Calculated properties

Task: estimate the r2SCAN result for a neutral iron-site vacancy in Fe4Ni5Al10 (I4/m, No. 87) (Fe-rich regime).
Answer: formation energy 0.2 eV

Task: estimate the r²SCAN+U result for a neutral oxygen-site vacancy in Li3MnScTiO6 (C2, No. 5) (O-rich regime).
Answer: formation energy 6.3 eV

Q: What does r²SCAN+rVV10 give for a neutral selenium-site vacancy in Sc4Te4Se (C2/m, No. 12) (Se-rich regime)?
A: The formation energy is 4.8 eV.

Q: What does r²SCAN+U give for a neutral oxygen-site vacancy in MnAs4O7 (P1, No. 1) (O-rich regime)?
A: The formation energy is 3.2 eV.

Task: estimate the r2SCAN result for a neutral oxygen-site vacancy in KY2AgO5 (P4/mbm, No. 127) (O-rich regime).
Answer: formation energy 1.7 eV

Q: What does r2SCAN give for a neutral Se vacancy in Ca4As2Se (R-3m) (Se-rich)?
A: The formation energy is 5.0 eV.

Q: What does r²SCAN+rVV10 give for a neutral mercury-site vacancy in LiHg2GaTe4 (I-4, No. 82) (Hg-rich regime)?
A: The formation energy is 1.8 eV.

Q: What does r²SCAN+rVV10 give for a neutral oxygen-site vacancy in CaFe4(AsO4)2(SO4)4 (Fddd, No. 70) (O-rich regime)?
A: The formation energy is 2.0 eV.